Calculated properties

1. a-ZrO2 on a-Al2O3, Zr atom (bonded to 6 O at 2.01 to 2.15 Å; 2.2 Å from the defect's centre; 4.7 Å into the amorphous ZrO2 from the other interface) at an O vacancy (charge +2; 5.5 Å into the amorphous ZrO2 from the interface) in a stack: HSE06 ΔSCF (remark: atoms' shifts narrowly missed their lab check; one small model of the interface; includes a wider rearrangement of the stack) Zr 3d core-level shift with respect to the mean binding energy in the interior of a-ZrO2 without the defect 0.01 eV
2. orthorhombic Hf0.5Zr0.5O2(100) film on an amorphous SiO2 substrate, Zr atom (bonded to 2 H at 1.89 to 1.91 Å and 6 O at 2.06 to 2.42 Å; bonded to the added H; 1.5 Å into the orthorhombic Hf0.5Zr0.5O2 from the interface) at an O vacancy with added 2 H (charge 0; 0.9 Å into the orthorhombic Hf0.5Zr0.5O2 from the interface) in a stack: PBEsol ΔSCF on HSE06 geometries (remark: atoms' shifts narrowly missed their lab check; one small model of the interface; the alloy is an ordered stand-in) Zr 3d core-level shift vs. the average line in pristine orthorhombic Hf0.5Zr0.5O2 -0.50 eV, initial-state part of the Zr 3d shift relative to the mean line inside the orthorhombic Hf0.5Zr0.5O2 without the defect -0.33 eV, core-hole screening contribution to the Zr 3d BE shift, referenced to the average over interior sites of defect-free o-Hf0.5Zr0.5O2 -0.17 eV